compound  space group  case  functional  remark  electron work function [eV]
NiSi2Sr  -  (11-20) film, about 10 Å thick (on the ordered crystal's own axes)  r2SCAN meta-GGA  -  3.39
Ti2Fe3Pt4  C2/m  (001) surface, 23.0 Å film  BEEF-vdW  doubtful  4.52
AlTaY  P4/nmm, No. 129  (100) surface plane, 4.1 Å film  optB86b-vdW  -  3.60
CoSiV  Pnma, No. 62  (001) surface plane, 13.5 Å film  GGA-PBEsol  -  4.39
Ag2In  -  (101) film, about 8 Å thick ({610} on the underlying cubic axes)  r2SCAN meta-GGA  -  4.29
AlY  Cmcm, No. 63  (001) surface plane, 6.6 Å film  r2SCAN meta-GGA  -  3.44
Ba6PtAs2  C2/m  (010) surface, 9.2 Å film  r2SCAN meta-GGA  -  2.14
CuPt2Ti  P4/mmm, No. 123  (110) surface plane, 6.8 Å film  HSE06 hybrid DFT  -  4.86
AlAu2Pd2  I4/mmm, No. 139  (001) surface plane, 9.0 Å film  r2SCAN meta-GGA  -  4.97
NbTe8Zr3  R-3m, No. 166  sheet, 1 layer  r2SCAN meta-GGA  doubtful  4.85
C2Hf2NTa  P3m1, No. 156  (11-20) surface plane, 6.4 Å film  GGA-PBEsol  -  3.70
Co2PdNi6  C2/m  (001) surface, 14.2 Å film  GGA-PBEsol  -  4.68
GaMgSc  Pnma, No. 62  (100) surface plane, 13.0 Å film  TM  -  2.95
Cu2Mg3Rh  P4/mmm, No. 123  (110) surface plane, 8.9 Å film  v2-sregTM  -  4.10
AsMoNi  P-62m, No. 189  (10-10) surface plane, 20.6 Å film  N12  -  3.89
Pd4Cu3Ga2  -  (10-10) film, about 7 Å thick (on the ordered crystal's own axes)  GGA-PBEsol  -  4.66
KMnTe2  I-4m2, No. 119  (100) surface plane, 4.3 Å film  GGA-PBEsol  -  4.56
Hf5CN4  C2/m  (110) surface, 12.1 Å film  r2SCAN meta-GGA  -  3.49
Au2InY  -  (110) film, about 7 Å thick  HISS  -  3.91
MoTa3  C2/m, No. 12  (100) surface plane, 13.8 Å film  r2SCAN meta-GGA  -  4.77
Co2RhSc3  P4/mmm, No. 123  (101) surface plane, 8.9 Å film  GGA-PBEsol  -  3.50
Hf2S3Se  -  neutral Se monovacancy (V_{Se}) (site 2 of 2) in a sheet, 36-atom cell  r2SCAN meta-GGA  -  4.80
PdPt3W2  Pmm2, No. 25  (110) surface plane, 4.5 Å film  GGA-PBEsol  -  5.18
SnTe4Y4  C2/m, No. 12  (010) surface plane, 6.4 Å film  GGA-PBEsol  -  3.95